According to r2SCAN meta-GGA, the (11-20) facet of HgP2 (space group Cm, #8) (10.0 Å thick film) has a mean NN distance of 2.404 Å, a slab thickness between the outermost nuclei of 8.255 Å and a shortest interatomic contact of 2.144 Å. According to r2SCAN meta-GGA, the (0001) surface of Ta2Nb5 (space group R-3m) (19.9 Å film) has a mean NN distance of 2.772 Å, a slab thickness between the outermost nuclei of 18.32 Å and a shortest interatomic contact of 2.565 Å. At the r2SCAN+D3(BJ) level, a two-dimensional crystal of TiS5 (space group Cmcm, #63) (thickness of 3 layers) shows a mean NN distance of 2.250 Å, a distance between the outermost atomic planes of 17.61 Å and an average interlayer spacing of 6.408 Å. According to r2SCAN meta-GGA, the (10-10) facet of Be2Ru (space group P63/mmc, #194) (7.5 Å thick film) has a mean NN distance of 2.230 Å, a slab thickness between the outermost nuclei of 6.367 Å and a shortest interatomic contact of 2.033 Å. According to r2SCAN meta-GGA, the (100) surface of YIrPtSi2 (space group P4/nmm) (8.2 Å film) has a mean NN distance of 2.515 Å, a slab thickness between the outermost nuclei of 6.462 Å and a shortest interatomic contact of 2.346 Å. According to r2SCAN meta-GGA, the (100) surface of ZrPt2Si2 (space group P4/nmm) (7.8 Å film) has a mean NN distance of 2.455 Å, a slab thickness between the outermost nuclei of 6.186 Å and a shortest interatomic contact of 2.327 Å. According to DFT (PBEsol), the (110) facet of TiNbSi4 (space group F222, #22) (8.3 Å thick film) has a mean NN distance of 2.494 Å, a slab thickness between the outermost nuclei of 7.481 Å and a shortest interatomic contact of 2.436 Å. According to r2SCAN meta-GGA, the (110) facet of Sc6As2S (space group C2/m, #12) (7.0 Å thick film) has a mean NN distance of 2.616 Å, a slab thickness between the outermost nuclei of 5.908 Å and a shortest interatomic contact of 2.467 Å.